Calculated properties

compound; space group; system; method; result
Ag₅InSnSb; #25; -1.5% biaxial strain parallel to (001); SCAN; electronic density of states near the Fermi level (within about 0.2 eV) 0.297 states/eV per atom
YHg; #221; -; r²SCAN; "electronic density of states near the Fermi level (within about 0.2 eV) 0.754 states/eV per atom; average vF 4.853 10⁵ m/s"
Co₄Ni₃Cu; #47; ε_[010] = -3%, uniaxial; LDA; "electronic density of states near the Fermi level (within about 0.2 eV) 1.249 states/eV per atom; spin polarisation in the vicinity of the Fermi level -73.10 %; highest spin magnetic moment among all atomic sites 1.594 μB; E(ε) − E(0) 6.013 meV atom⁻¹; stress along the uniaxial loading direction (positive for tension) -5.902 GPa"
LaCo2B2; I4/mmm; -; LDA; electronic density of states near the Fermi level (within about 0.2 eV) 0.452 states/eV per atom
Mn2Co2PdNi3; Pmm2; -; PBEsol; "electronic density of states near the Fermi level (within about 0.2 eV) 1.261 states/eV per atom; spin polarisation in the vicinity of the Fermi level 17.30 %; highest spin magnetic moment among all atomic sites 3.245 μB"
HgSnF₆; #123; -; r2SCAN+D3(BJ); electronic density of states near the Fermi level (within about 0.2 eV) 0.108 states/eV per atom
Pt₂Pd₂GeSi₃; #6; -; PBE; electronic density of states near the Fermi level (within about 0.2 eV) 0.263 states/eV per atom
ZrTiMoSi6; P2; -; PBEsol; electronic density of states near the Fermi level (within about 0.2 eV) 0.269 states/eV per atom
Ti₅CN₄; #166; -; RPBE; electronic density of states near the Fermi level (within about 0.2 eV) 0.410 states/eV per atom
rock salt silicon carbide; #225; +1% biaxial strain parallel to (001); WC; electronic density of states near the Fermi level (within about 0.2 eV) 0.148 states/eV per atom
niobium diselenide; -; freestanding sheet, both in-plane lattice constants changed by +2.4%; PBE; "electronic density of states near the Fermi level (within about 0.2 eV) 0.970 states/eV per atom; E(ε) − E(0) 13.80 meV atom⁻¹; avg. in-plane σ2D (tension > 0) 2.634 N/m"
LaCu₅; #191; using the LaCo₅ cell parameters; LDA; electronic density of states near the Fermi level (within about 0.2 eV) 0.696 states/eV per atom
Ni₃In₂Bi₂; #12; +3% biaxial strain parallel to (100); PBEsol; "electronic density of states near the Fermi level (within about 0.2 eV) 0.558 states/eV per atom; E(ε) − E(0) 11.81 meV atom⁻¹; average in-plane stress (tensile positive) 3.195 GPa"
TiNiSi₂; #123; ε = +3% along [001], all other strain components zero; WC; electronic density of states near the Fermi level (within about 0.2 eV) 0.500 states/eV per atom
Ti₂CN; #123; using the Zr₂CN cell parameters; r²SCAN; "electronic density of states near the Fermi level (within about 0.2 eV) 0.434 states/eV per atom; average vF 4.763 10⁵ m/s"
platinum silicide; #216; -; PBE; "electronic density of states near the Fermi level (within about 0.2 eV) 0.412 states/eV per atom; average vF 9.462 10⁵ m/s; GH 3.13 GPa; modulus of elasticity (Hill average) 9.31 GPa; relative energy vs. the Pnma polymorph 262.2 meV atom⁻¹"